formula  symmetry  case  functional  remark  result
Sn3S2Te  P-3m1, No. 164  on the lattice of Pb3S2Te  PBE  -  average DOS within approximately ±0.2 eV of the Fermi level 0.015 states/eV per atom
wurtzite Si0.5Ge0.5  P6_3mc, No. 186  -  PBEsol  -  theoretical lowest direct bandgap 0.385 eV
NaLaVO4  I4mm, No. 107  spins ferromagnetic  rSCAN  doubtful: it includes the strain energy of another functional's geometry  formation energy from the elements -2.9 eV atom⁻¹
InB2N2P  Cm  -  PBE  -  formation energy from the elements -0.2 eV atom⁻¹